ordered Sn1.5Ge1.5H, two-dimensional structure, F-terminated in place of the outermost H by HSE06 hybrid DFT (remark: doubtful: the step to a band edge, which was taken from another method's bands, may not hold here) -> WF 6.84 eV
CrFeTe2 (11-20) surface (space group #164), 4.0 Å thick film by DFT (PBEsol) -> WF 4.34 eV
PdNiSi2 (0 0 1) surface (space group #4), 13.9 Å thick film by DFT (PBE) -> WF 4.70 eV
Ag2NiSn (1 0 0) surface (space group #129), 4.2 Å thick film by DFT (PBEsol) -> WF 4.33 eV